Simulation summary

At the transition-state theory on optB88-vdW//r2SCAN+rVV10 (no better than guessing on published processes) level, the initial uptake of Hf(NO3)4 with no inhibitor on clean copper (111) versus OH-terminated amorphous Ta₂O₅ (4.7 OH/nm²) (gas-phase precursor at a pressure of 10 Pa) (remark: r2SCAN+rVV10 missed its lab check on sticking probabilities; first steps on ideal surfaces, not a film's selectivity; one patch of a glass that a learned potential made; the slab has a lower form; this approach missed its lab check on selectivity; uptake on Cu(111) may be too high; uptake on Ta2O5 may be too high) shows a log10 of the ratio of the uptake rate on Cu(111) to that on Ta₂O₅ at 150 °C of 0.0, a log10 of the ratio of the uptake rate on Cu(111) to that on Ta₂O₅ at 250 °C of 0.0 and a log10 of the ratio of the uptake rate on Cu(111) to that on Ta₂O₅ at 350 °C of 0.0.